With r2SCAN on HSE06 geometries, we obtain for an Au_Ge center in diamond-cubic germanium (No. 227) (at the measured lattice, charge -2, spin 1/2, about Cs symmetry, nucleus: Ge with 4 Ge at 2.45 to 2.46 Å, 2.45 Å from the atom with the most spin, mean of 2 alike) (remark: sensitive to the k-mesh; the isotropic part lacks core polarization) an isotropic hyperfine coupling A_iso of the ⁷³Ge nucleus of -10.5 MHz and a b(⁷³Ge) (hyperfine tensor with A∥ = a + 2b) of -1.31 MHz. Calculations on an Al_Ge center in hexagonal germanium(IV) oxide (charge +1, spin 1, about C2 symmetry, nucleus: Ge with 4 O at 1.71 to 1.86 Å, 1.86 Å from the atom with the most spin, mean of 2 alike) with r2SCAN on HSE06 geometries (remark: the isotropic part lacks core polarization) yield an isotropic hyperfine coupling A_iso of the ⁷³Ge nucleus of 6.01 MHz and a b(⁷³Ge) (hyperfine tensor with A∥ = a + 2b) of 0.19 MHz.